| Formula | System | Method | Remark | Stable charge from the valence band maximum to the conduction band minimum of Si₀.₇₅Ge₀.₂₅ [e] |
|---|---|---|---|---|
| N on Si's site with added H near the interface of pseudomorphic Si0.75Ge0.25 on Si(001) | 0.3 Å into the Si from interface 1 | HSE06 | one site in one model; shallow levels aren't counted | 0.00 |
| P on Si's site near the interface of SiO2 on Si0.75Ge0.25(001) strained to Si | 1.1 Å into the amorphous SiO2 from interface 1, at a site bonded to 4 O | HISS | one site in one model; shallow levels aren't counted | 1 |